Task: estimate the mTASK result for PbSr3NaB3N6 (space group R-3m).
Answer: effective mass of electrons 0.62 mₑ